Computed values

* BaGaSn (P-6m2): r2SCAN calculated density 5.67 g/cm3
* SrAgVO₄ (strontium silver vanadium oxide) (#11): r2SCAN (remark: elastically unstable) calculated density 4.91 g/cm3